SevenNet-0 (machine-learned potential) gives trigonal N8 V1 Zr7 [P-3m1] a bulk modulus of 233 GPa.
GGA-PBEsol predicts that rhombohedral Li2 Na2 O1 Se1 [R3m] has a formation energy of -1.2 eV/atom.
r²SCAN predicts that monoclinic Hf2 Nb1 Ni1 Si4 [Pm] has a density of states within about 0.2 eV of the Fermi level of 0.445 states/eV per atom.
r²SCAN gives monoclinic Al5 Co1 Cu1 [Cm] (uniaxial [010] strain of +2.4%, laterally clamped) a density of states within about 0.2 eV of the Fermi level of 0.337 states/eV per atom, an energy relative to the unstrained cell of 6.096 meV/atom and a uniaxial stress, positive in tension of 5.643 GPa.